Computed values

adsorbed CH3O on Al-terminated Al3Ta(110) carrying 10.8 pre-adsorbed O per nm², in-plane cell area 1.4 nm² by rev-vdW-DF2 (remark: the surface itself rearranges; the layer rearranges into a lower form than its reference; the layer has a lower arrangement that the search missed) => minimum bond length from adsorbed-species oxygen to surface aluminum 1.81 Å, C–H bond distance in the adsorbate 1.10 Å, C–O bond distance in the adsorbate 1.45 Å
surface-bound COOH on aluminum-terminated NiAl(100) by rev-vdW-DF2 => minimum bond length from adsorbed-species oxygen to surface aluminum 1.90 Å, minimum bond length from adsorbed-species carbon to surface aluminum 2.04 Å, maximum O-C bond length within the adsorbate 1.33 Å, O–H bond distance in the adsorbate 0.99 Å
Al(CH3CH(CH2)CH3)2(hfac) adsorbed on Al/Cu-terminated η2-CuAl(001) (axes b < c < a), hfac: hexafluoroacetylacetonate by rev-vdW-DF2 => minimum bond length from adsorbed-species oxygen to surface aluminum 1.91 Å, minimum bond length from adsorbed-species carbon to surface aluminum 2.20 Å, maximum Al-C bond length within the adsorbate 2.01 Å, d_max(C-C) within the adsorbate 1.55 Å, maximum Al-O bond length within the adsorbate 1.93 Å, maximum O-C bond length within the adsorbate 1.47 Å
O3 adsorbed on fluorinated α-Al2O3(1-102), with 8.2 terminal F and 8.2 bridging F per nm², coverage 0.82 per nm², intact by r2SCAN+rVV10 (remark: the surface is metastable, as it has a lower form; a bond of the surface opens) => min. d(O–Al), adsorbate O to surface Al 1.95 Å, largest Δd(O-O) on adsorption 0.082 Å